Simulation summary

GeSi3 (P-4m2), La on Ge's site, an ordered alloy; DFT (r2SCAN); shortest La–Si separation, defect charge +1 2.85 Å; La dopant offset from the lattice site at q = +1 1.04 Å; shortest La–Si separation, defect charge 0 2.93 Å; La dopant offset from the lattice site at q = 0 0.99 Å; shortest La–Si separation, defect charge -1 2.84 Å; La dopant offset from the lattice site at q = -1 1.03 Å